Simulation summary

We ran r2SCAN+rVV10 on the (111) surface of Rb2PbO3 (space group Cmc21) and found that its surface energy σ is 0.62 J m-2.
When yttrium orthosilicate (Y<sub>2</sub>SiO<sub>5</sub>) (space group C2/c) is calculated with HSE06, the magnetic moment per atom is 0.00 μ_B/atom.
When ZrFe<sub>4</sub>Si<sub>2</sub> (space group Pnnm) is calculated with r2SCAN, the modulus of rigidity is 76 GPa and the tensile modulus is 194 GPa.
When Ag<sub>2</sub>InGaTe<sub>2</sub>Se<sub>2</sub> (space group C2) is calculated with DD-r2SCANH with spin-orbit coupling, the offset of the lowest direct gap above the band gap computed with DD-r²SCANH is 0.00 eV.
We ran r2SCAN on LiGdCu2Sb2 (space group P3m1) (remark: the magnetic order is undecided) and found that its magnetic moment per atom is 0.00 μ_B/atom.
We ran r2SCAN on silver zinc tin sulfide (Ag<sub>2</sub>ZnSnS<sub>4</sub>) (space group I-4) and found that its crystal density is 4.77 g cm⁻³, its energy relative to competing phases is -12 meV atom⁻¹ and its cohesive energy (E<sub>coh</sub>) is 3.28 eV/atom. Measurements on it find a density of 4.822 g/cm³ (pirquitasite, calculated from X-ray cell, X-ray diffraction).
When a neutral O vacancy in Mg2NiNb2O8 (space group C2/c) is calculated with r2SCAN, the ΔM<sub>tot</sub> per vacancy is -2 μB.
When a neutral Hf-site vacancy in zircon-type hafnium silicate is calculated with r2SCAN, the ΔM<sub>tot</sub> per vacancy is 2 μB.
We ran r2SCAN on the (0001) surface of La2Zn17 (space group R-3m) (remark: on the LaZn3 side of (0001), next to La and Zn) and found that its activation barrier E<sub>a</sub> for dissociative adsorption of N<sub>2</sub>(g) calculated with the r2SCAN functional is 0.83 eV, its r2SCAN E<sub>act</sub> for N<sub>2</sub>_ads dissociation is 1.15 eV, its transition-state energy E<sub>TS</sub> for dissociative adsorption of N<sub>2</sub> (r²SCAN) is 0.829 eV and its r2SCAN dissociative adsorption energy of N<sub>2</sub> (adjacent fragments) is -0.60 eV.
When HfVGe (space group I4/mmm) is calculated with r2SCAN, the computed bandgap is 0.00 eV.
When ScHf5N4 (space group C2/m) is calculated with r2SCAN, the elongation of the equilibrium crystal habit is 1.01, the degree of flatness of the equilibrium particle shape is 1.03, the Wulff area fraction of the main facet family is 59 %, the ⟨γ⟩_Wulff is 1.766 J m-2, the formation energy E<sub>f</sub> of 5 nm NPs is -1.369 eV/atom and the Wadell sphericity of the Wulff polyhedron is 0.84.
When a (010) slab of Dy<sub>3</sub>Cu<sub>2</sub>Ga<sub>3</sub> (space group Cmcm) is calculated with r2SCAN, the surface energy σ is 1.02 J m-2.
When HfRhSi (space group Pnma) is calculated with r2SCAN, the crystal density is 10.97 g cm⁻³, the energy relative to competing phases is -60 meV atom⁻¹, the cohesive energy (E<sub>coh</sub>) is 6.61 eV/atom and the density of states at the Fermi level is 0.64 per eV per atom.
When Ti<sub>4</sub>SnO<sub>10</sub> (space group Cmmm) is calculated with HSE06, the computed min. direct gap is 3.52 eV.
We ran r2SCAN on Nb<sub>6</sub>Si<sub>5</sub> (space group Ibam) (face: (0 0 1), rich: Si) and found that its γ_(001) (most stable termination, Si-rich limit) is 1.47 J m-2 and its WF of the (001) termination with the lowest surface energy at the Si-rich chemical potential limit is 4.29 eV.
We ran r2SCANh on Sc<sub>16</sub>W<sub>15</sub>N<sub>48</sub>S (space group R3) and found that its computed SOC-corrected band gap is 2.40 eV, its crystal density is 7.50 g cm⁻³ and its energy relative to competing phases is 106 meV atom⁻¹.
We ran r2SCAN+rVV10 on the (11-20) surface of MgSnO3 (space group R3c) (against: GaN) and found that its ionisation potential from a semi-local functional is 8.32 eV and its electron affinity (semilocal DFT) is 5.11 eV.
When Li4OBr2 (space group I4/mmm) is calculated with r2SCAN, the magnetic moment per atom is 0.00 μ_B/atom.
We ran LDA on a (001) slab of Hf<sub>2</sub>Pd<sub>2</sub>Au (space group Cmcm) (remark: perhaps lowered by a distortion) and found that its surface energy σ is 1.81 J m-2.
We ran r2SCAN on CaTa<sub>11</sub>Si<sub>24</sub> (space group C2) and found that its heat of formation is -0.38 eV/atom.
When RhTaO<sub>4</sub> (space group I4<sub>1</sub>md) is calculated with r2SCAN, the crystal density is 8.58 g cm⁻³, the energy relative to competing phases is 12 meV atom⁻¹ and the cohesive energy (E<sub>coh</sub>) is 6.28 eV/atom.
We ran r2SCANh on VBe<sub>15</sub>Si<sub>16</sub>As<sub>32</sub> (space group I-4) and found that its cell volume per atom is 19.1 Å³ per atom.
We ran r2SCAN+rVV10 on BaYCuSe<sub>3</sub> (space group Cmcm) and found that its computed bandgap is 1.20 eV.
When magnesium hexafluorosilicate (MgSiF<sub>6</sub>) (space group R-3) is calculated with r2SCAN+rVV10, the modulus of rigidity is 48 GPa and the tensile modulus is 102 GPa.
We ran r2SCAN on a (100) slab of Tl<sub>2</sub>Ag<sub>2</sub>GeTe<sub>4</sub> (space group Fmm2) and found that its surface energy σ is 0.14 J m-2.
When LaSnO (space group P4/nmm) is calculated with r2SCAN, the modulus of rigidity is 28 GPa and the tensile modulus is 75 GPa.
When bismuth nickelate (BiNiO<sub>3</sub>) (space group P2<sub>1</sub>/c) is calculated with r2SCAN, the crystal density is 9.32 g cm⁻³, the energy relative to competing phases is 36 meV atom⁻¹, the cohesive energy (E<sub>coh</sub>) is 4.23 eV/atom and the density of states at the Fermi level is 0.03 per eV per atom.
We ran RPBE on a (101) slab of zirconium monogermanide (ZrGe) (space group Pnma) (slab: large) and found that its OH adsorption energy using the revised PBE functional of Hammer, Hansen and Nørskov is -2.119 eV.
When LiSc<sub>2</sub>O<sub>3</sub> (space group Immm) is calculated with r2SCAN, the ⟨γ⟩_Wulff is 1.15 J m-2, the degree of flatness of the equilibrium particle shape is 1.085, the elongation of the equilibrium crystal habit is 1.05, the Wadell sphericity of the Wulff polyhedron is 0.88 and the formation energy E<sub>f</sub> of 5 nm NPs is -3.099 eV/atom.
When Fe<sub>2</sub>NiPt<sub>4</sub>Cu (space group P4mm) is calculated with r2SCAN, the maximum magnetic moment on an individual atom is 3.31 μB, the magnetization is 0.93 T, the spin polarization ratio at the Fermi energy (absolute value) is 52 % and the energy advantage of parallel spin alignment over the best alternative arrangement is 6 meV per magnetic atom.
When the (010) surface of Ni4AlGe3 (space group Cm) (no spin) is calculated with r2SCAN, the E<sub>vac</sub> − E<sub>F</sub> is 4.73 eV.
We ran r2SCAN on a neutral Cu vacancy in CuPdS2 (space group Pmna) and found that its ΔM<sub>tot</sub> per vacancy is 0.00 μB.